We ran r²SCAN on a neutral Ge-site vacancy (V_Ge) in GaGeSb (P-3m1) (24-atom cell) and found that its electronic density of states near the Fermi level (within about 0.4 eV) is 0.251 states/eV per atom.

When a neutral Sc-on-Hf antisite in ScHf6N8 (Fm-3m) (30-atom cell) is calculated with HSE12s, the electronic density of states near the Fermi level (within about 0.4 eV) is 0.125 states/eV per atom.

When a neutral Xe interstitial in Ga2AlTe3 (C2/m) (36-atom cell, from the pure elements) is calculated with optB86b-vdW (remark: doubtful: it includes the strain energy of another functional's geometry), the defect formation energy is 3.17 eV.

We ran GGA-PBEsol on Li4Si2TeSe4S (Cm) and found that its mean S–neighbor distance (4 nearest neighbors) is 2.403 Å and its mean Te–neighbor distance (4 nearest neighbors) is 2.644 Å.

When a sheet of SnTe (Pnma) (1 layer) is calculated with vdW-DF2, the electron affinity (EA) is 3.75 eV. Measurements on SnTe (cubic, Fm-3m) find an electron affinity of 4.5 eV (298 K).

We ran PBEsol+DMFT on the Hf-Mn-Ir compound HfMnIr2 (Pmmm) and found that its max. long-lived d moment (PM state) is 3.723 μB and its largest instantaneous d-electron local moment is 3.862 μB.

We ran SevenNet-l3i5 (machine-learned potential) on Pb2HgO2Cl2 (C2/m) and found that its volume per atom is 23.9 A^3/atom.

We ran GGA-PBEsol on the Mn-Fe compound Mn3Fe4 (I4/mmm) and found that its computed E_g is 0.00 eV.

We ran rVV10 on a two-dimensional structure of zirconium titanium tin telluride Zr2TiSnTe8 (P2/m) (1 layer) and found that its electronic density of states near the Fermi level (within about 0.2 eV) is 0.348 states/eV per atom.

We ran r²SCAN on a slab model of the (010) surface of Mg-Rh-Bi compound Mg5Rh6Bi (about 13 Å thick ({110} on the underlying cubic axes)) and found that its computed E_g is 0.00 eV.

When ordered In0.5Al0.5P0.25As0.75 (P3m1) is calculated with r²SCAN, the volume per atom is 24.9 A^3/atom.

We ran HSE on a neutral Zn vacancy (site 1 of 2) in Zr5TiZn4 (P4/mmm) (40-atom cell) and found that its electronic density of states near the Fermi level (within about 0.4 eV) is 0.656 states/eV per atom.

We ran SevenNet-0 (machine-learned potential) on a Te dopant on a Se site (Te_Se) (site 2 of 2) in Ti3S4Se2 (P3m1) (1 in 8) (remark: doubtful: it includes the strain energy of another functional's geometry) and found that its substitution energy E_sub is 0.33 eV.

When a Ge dopant on an In site (Ge_In) in magnesium silver indium telluride Mg2AgInTe4 (I-42m) (1 in 4) is calculated with HSE, the computed largest spacing between adjacent energy levels near the Fermi level is 0.893 eV and the computed occupied-unoccupied gap is 0.000 eV.

When a K3F2Br(100) slab (Immm) (12.8 Å film) is calculated with r²SCAN, the electron affinity (EA) is 0.82 eV.

We ran GGA-PBEsol on Zn4SSe2Te (R3m) and found that its lowest q = 0 optical phonon frequency ν_opt (minus sign if imaginary) is 37.89 cm^-1.